Formula, Space group, System, Method, Remark, "Eb(solute–vacancy), with Eb > 0 for attraction [eV]"
vanadium(III) nitride, P6̄m2, "vacancy-mediated platinum diffusion, substitutional on the N site, paired with V_N", RPBE on r2SCAN geometries, not checked against measurements; may not be converged with the cell's size, 1.20